Computed values

Ni5InTe (P4/mmm), Se substituting for Te, 1 in 4 by HSE12s => DOS within ~0.4 eV of EF 0.343 states/eV per atom
AgCu2Sn4 (R-3m), (10-11) surface, 3.7 Å film by hybrid DFT (HSE06) (remark: doubtful: it includes the strain energy of another functional's geometry) => surface energy per unit area 0.5 J m⁻²
W3MoS4Te4, I-for-S substitution (IS) (site 2 of 2) in a sheet, site fraction 1/12 by r²SCAN+D3(BJ) (remark: doubtful) => electron work function 4.0 eV
orthorhombic Na6Np2O7N (Cmmm), closely spaced dopants by hybrid DFT (HSE06) => calculated ε(lowest unoccupied) − ε(highest occupied) 0.653 eV, net spin magnetic moment per cell 6 μ_B, maximum atom-resolved spin moment 1.723 μ_B
tetragonal Co4InSe8 (I-4m2), Te-for-Se substitution (TeSe) (3-fold site), site fraction 1/16 by r²SCAN-L => DOS within ~0.4 eV of EF 0.626 states/eV per atom
cubic CaSnF6 (Fm-3m) by hybrid DFT (HSE06) => calculated Eg (direct) 8.028 eV
monoclinic TlHClBr (Cm), (010)-oriented surface, 15.0 Å thick layer by hybrid DFT (HSE06) => calculated energy band gap 4.4 eV
CaIrO3 (P6322), Pt substituting for Ir, 1 in 6 by r²SCAN+rVV10 => ΔE_sub 0.6 eV